When Al_Cd (site 2 of 3) in monoclinic Cd3PCl3 (Pm, no. 6) (1-in-12 replacement) is calculated with AM05 (remark: doubtful: it includes the strain energy of another functional's geometry), the substitution energy is 0.3 eV.
We ran r2SCAN+D3(BJ) on Cd substituting for Bi (site 1 of 2) in Bi2InSb3Te9 (P3m1) (1 in 6) and found that its substitution energy is 0.1 eV.
We ran HSE06 on Cd_In in monoclinic InAl5As6 (C2, no. 5) (1-in-4 replacement) (remark: doubtful: it includes the strain energy of another functional's geometry) and found that its substitution energy is 1.4 eV.
When Ir_Al (4-fold site) in rhombohedral tetraaluminium tricarbide (1-in-36 replacement) is calculated with PBEsol, the substitution energy is 3.8 eV.
We ran PBEsol on Ca_Bi in rhombohedral perovskite BiAlO3 (1-in-8 replacement) and found that its substitution energy is -2.8 eV.
We ran rVV10 on Br_Se (site 1 of 4) in rhombohedral Sc2GeSe4 (R3m, no. 160) (1-in-16 replacement) and found that its substitution energy is -0.4 eV.
We ran TM on Cd_Pd in monoclinic Y3Ir2Pd (C2/m, no. 12) (1-in-4 replacement) (remark: doubtful: it includes the strain energy of another functional's geometry) and found that its substitution energy is 1.2 eV.
When Dy_Y in hexagonal YPt2Ni3 (P6/mmm, no. 191) (1-in-6 replacement) is calculated with PET-OMat-S (machine-learned potential), the substitution energy is 0.0 eV.